Simulation summary

According to harmonic transition-state theory on RPBE//rev-vdW-DF2, CH3CCH* → CH2CCH* + H* on the Si-terminated TaSi2(10-12) surface (remark: the surface itself rearranges) has a log10 of the backward rate constant in s⁻¹ (300 °C, per site at unit coverages) of 8.9. At the rev-vdW-DF2 level, acac adsorbed on Ir(211) (acac: acetylacetonate) shows a net Bader charge on the adsorbate of -0.50 e, a work function change on adsorption (one adsorbate per 1.09 nm²) of -1.09 eV and a highest harmonic wavenumber of the adsorbate of 3059 cm-1.